DFT results

[HSE06 at r2SCAN's lattice] α-Al2O3 (R-3c), C on Al's site next to a vacancy of O, charge +1, C1 symmetry: mean separation of the defect's carbon atom from 2 neighbouring oxygen atoms = 1.329 Å
[rev-vdW-DF2] reaction Al(CH3)3F* → Al(CH3)3* + F* on Al-terminated RuAl(100) precovered with 16.7 F per nm², slab area 1.07 × 10⁻¹⁴ cm² per cell (remark: this method missed its lab check on clean surfaces' barriers; the barrier may be far too high, as the path may not begin at the reactant's lowest pose; the saddle has no imaginary mode on a rigid slab; the surface itself rearranges; the layer rearranges into a higher form than its reference, and a lower one may exist; the search may have missed a lower arrangement of the layer; it binds differently on the clean surface): change in apparent activation energy relative to the clean surface, both measured from the gas phase = 2.85 eV
[LDA] wurtzite AlN with 16.7% Be and 16.7% Zr on the cation sublattice, stress-free, Al32Be8Zr8N48 SQS supercell, one configuration, monodomain (remark: the same calculation in r2SCAN+rVV10 missed its lab check): piezoelectric strain constant d33 = 15.6 pm/V, piezoelectric strain constant d31 = -5.9 pm/V, piezoelectric strain constant d15 = -2.3 pm/V, clamped-film piezoelectric coefficient d33,f along c = 9.50 pm/V
[PBE0-D3(BJ)//ωB97X-D3(BJ)] gas-phase DI channel e⁻ + VO(NH2)3 → 2e⁻ + V(NH2)3⁺ + O (remark: not checked against measurements): 0 K thermochemical threshold energy = 12.89 eV
[r2SCAN+rVV10] OH-terminated amorphous SiO2 (4.1 OH nm⁻²), reaction O-[C3H9Si]* + Ta(NMe2)5 → O-Ta(NMe2)4* + [C3H9Si]NMe2 (Ta(NMe2)5 = pentakis(dimethylamido)tantalum) at a full inhibitor layer of (dimethylamino)trimethylsilane (bound by SiMe3(NMe2) + H* → SiC3H9* + C2H7N; 2.8 per nm²), less one molecule per cell,, 1.45 nm² of surface per supercell (remark: not checked against measurements; a higher saddle may lie on the way; one patch of a glass that a learned potential made; the slab has a lower form): saddle-point energy relative to the isolated reactants = 2.16 eV, ETS − EIS, with the adsorbed state as initial state (IS) = 2.86 eV
[harmonic transition-state theory on rev-vdW-DF2] splitting of surface-bound Mo(NH2)Cl4 into surface-bound Mo(NH)Cl4 and one hydrogen adatom on the (001) face of beta-Mo2N terminated by molybdenum and nitrogen (remark: this method missed its lab check on barriers): 200 °C forward rate constant, log10(k/s⁻¹) = 1.4, 300 °C forward rate constant, log10(k/s⁻¹) = 3.5, 400 °C forward rate constant, log10(k/s⁻¹) = 5.0, lg(k_rev/s⁻¹) at 300 °C, site-normalised, unit coverages = 1.8
[ωB97M-V//r2SCAN+rVV10] bulk crystalline LaF3 (P-3c1), etch reaction LaF3(s) + 2 H(Me2amd)(g) → LaF(Me2amd)2(g) + 2 HF(g) (Me2amd = N,N'-dimethylacetamidinate) (remark: only r2SCAN+rVV10 has a lab check's verdict): overall reaction energy, normalised to the number of atoms removed = 5.66 eV
[r2SCAN] rutile tin(IV) oxide, N at the O position, most stable configuration of each charge state (remark: the supercell may bias an open shell's anisotropy; not checked against measurements): formation energy sensitivity to equibiaxial tensile strain in the (001) plane for the defect with charge 0, ∂E_form/∂ε = -47 meV/%, dE_f/dε (uniaxial stress ∥ [100], tensile ε > 0, q = 0) = -9 meV/%
[r2SCAN-D4//ωB97X-D3(BJ)] gas-phase ion-pair formation e⁻ + HfMeCl3 → HfMeCl2⁺ + Cl⁻ + e⁻ (remark: not checked against measurements): 0 K thermochemical threshold energy = 9.10 eV
[r2SCAN] a-Ga2O3, Ga atom (bonded to 5 O; 3.69 Å from the defect) at interstitial H (charge +1; as a hydroxyl; nearest metals Ga at 2.3 Å, Ga at 2.3 Å, Ga at 2.8 Å, Ga at 2.8 Å and Ga at 3.2 Å) (remark: such values missed their lab check; a learned potential made the glass): ⁷¹Ga quadrupole coupling C_Q (eQV_zz/h) = 16.9 MHz, quadrupolar asymmetry parameter ηQ = 0.07
[HSE06 ΔSCF on r2SCAN+rVV10 geometries] clean MgO(100) slab, C atom (bonded to 3 H and Al; one of 2 alike) of intact adsorbed AlMe2Cl, surface coverage 0.71 nm⁻² (remark: its lab check passed, but had no case like this): C 1s binding energy (referenced to the vacuum level of the adsorbate-free surface, calibrated to one measured line) = 287.87 eV
[TASK on r2SCAN geometries] 4H-SiC (space group P6₃mc) in which In replaces 6.25% of the Si atoms (3.0×10²¹ cm⁻³), ordered array of neutral impurities on hexagonal (h) sites, 4 nearest-neighbor C, pure host's r2SCAN lattice, local symmetry 3m, spin-orbit coupling neglected (remark: not checked against measurements; another form is close in energy, and other methods may prefer it; its carriers are neither clearly free nor bound; the valence band edge is ill-defined): doping-induced energy shift of the lowest VBM sublevel, majority spin = -0.321 eV, spectral weight of the lowest level of the split valence band edge (majority spin) = 48 %, shift due to doping of the second-lowest majority-spin level arising from the splitting of the valence band maximum (VBM) = 0.411 eV, spectral weight of the second-lowest-energy component of the split valence band maximum in the majority-spin channel = 43 %
[PBE0-D3(BJ)/SMD//B3LYP-D4 with 12 explicit outer waters] deprotonation of [RuO(H2O)5]²⁺ in water to give [Ru(OH)3(H2O)3]⁺ and H⁺ (remark: the same calculation in ωB97M-V/SMD missed its lab check; the method's mean absolute error on like measurements is 2.2 log units): −log₁₀ Ka (T = 25 °C) = -0.6
[transition-state theory on ωB97M-V//r2SCAN+rVV10] OH-terminated amorphous HfO2 (6.7 OH nm⁻²), reaction HfCl4 → HfCl3* + Cl* at a full inhibitor layer of bis(dimethylamino)dimethylsilane (bound by SiMe2(NMe2)2 + H* → SiC4H12N* + C2H7N; 1.7 per nm²), at a gas pressure of 10 Pa, in a 1.19 nm² simulation cell (remark: not checked against measurements; includes a rearrangement of the surface; one patch of a glass that a learned potential made; with estimated vibrations): log10 of the rate constant from the adsorbed state in s⁻¹ at 250 °C = 1.3
[r2SCAN molecular dynamics] Si(100)-(2×1), with one H on each dimer atom, then modified (H replaced by Cl: 0.8 per nm²), recoil ejection of SiCl from the surface, kick along the outward normal to the group SiCl as a whole, which has 3 Si-Si bonds to the surface and whose Si lies 1.94 Å below the highest atom, 1.18 nm² cell at 0 K, one trajectory after a recoil of 9.692 eV: normal kinetic energy of SiCl at 9.64 fs = 8.72 eV, normal kinetic energy of SiCl at 20.01 fs = 6.65 eV, normal kinetic energy of SiCl at 33.35 fs = 4.25 eV, normal kinetic energy of SiCl at 48.57 fs = 2.86 eV, normal kinetic energy of SiCl at 66.17 fs = 2.06 eV, normal kinetic energy of SiCl at 88.17 fs = 1.34 eV
[PBEsol] Cu4Hf3Si4 (Immm), r2SCAN-relaxed structure, a < b < c: ρ₀λ product along a (constant mean free path approximation) = 22.5 ×10⁻¹⁶ Ω m², (ρ₀λ)_b, constant mean free path = 13.1 ×10⁻¹⁶ Ω m², resistivity–mean free path product for transport along c, constant-λ approximation = 19.4 ×10⁻¹⁶ Ω m², ρλ (constant λ, from direction-averaged σ) = 17.4 ×10⁻¹⁶ Ω m²
[RPBE//PBE0-D3(BJ)] gas-phase reaction MoOF3 → MoOF2 + F: molar enthalpy of reaction at 298 K = 457.4 kJ mol⁻¹
[a collision-limit estimate on CCSD(T)//PBE0-D3(BJ)] gas-phase reaction Ti(NMe2)3(dmp) → Ti(NMe2)3 + dmp, dmp: 3-dimethylaminopropyl (remark: not checked against measurements): log10 of an upper bound on the high-pressure rate constant in s⁻¹ at 200 °C = -10.6, log10 of an upper bound on the high-pressure rate constant in s⁻¹ at 300 °C = -4.9, log10 of an upper bound on the high-pressure rate constant in s⁻¹ at 400 °C = -1.0
[a collision-limit estimate on ωB97M-V//PBE0-D3(BJ)] gas-phase reaction GaEt2 → GaEt + Et (remark: not checked against measurements): log10 of an upper bound on the high-pressure rate constant in s⁻¹ at 200 °C = 6.1, log10 of an upper bound on the high-pressure rate constant in s⁻¹ at 300 °C = 8.4, log10 of an upper bound on the high-pressure rate constant in s⁻¹ at 400 °C = 10.1
[HSE06] F_O in a stack of (010)-oriented m-ZrO2 between (001)-oriented TiN electrodes, monoclinic ZrO2 region, 9.8 Å away from the last atomic plane of the electrode at interface 1, bonded to 3×Zr, 9.2×10¹³ cm⁻² (remark: one site in one model; includes a wider rearrangement of the stack; not checked against measurements): defect formation energy for electrons exchanged with the electrode Fermi level, with respect to F2 and O2 molecules = 0.55 eV
[r2SCAN+rVV10 on rescaled rev-vdW-DF2 geometries] P in place of one Al atom in the top plane of the Al-terminated θ-CuAl2(001) surface (remark: the same calculation in rev-vdW-DF2 missed its lab check on pure metals): E_form(P_Al) with respect to PH3(g) − 3/2 H2(g) and solid Al = -0.14 eV, segregation energy E_seg with respect to the same type of site at a depth of 4.7 Å (negative if this site is favoured) = -0.69 eV
[RPBE on rescaled rev-vdW-DF2 geometries] substitutional Sb at the Al site 4.4 Å below the Al/Ir-terminated IrAl(110) surface (remark: the same calculation in rev-vdW-DF2 missed its lab check on pure metals): E_form(Sb_Al) with respect to SbH3(g) − 3/2 H2(g) and solid Al = 2.71 eV
[HSE06] V_O + 2 F near the a-HfO2/a-InGa3Zn2O8 interface, distance from interface 1 into the amorphous InGa3Zn2O8: 2.5 Å (remark: one site in one model): net spin magnetic moment in charge state 0 = 0.00 μ_B
[RPBE on rescaled r2SCAN geometries] rhodium monosilicide (P2_13), freestanding 0.59-nm-diameter nanowire oriented along the [110] direction, wire stoichiometry Rh7Si7, 14 atoms in the 1D unit cell (remark: this method missed its lab check on elements' work functions): Φ = 4.40 eV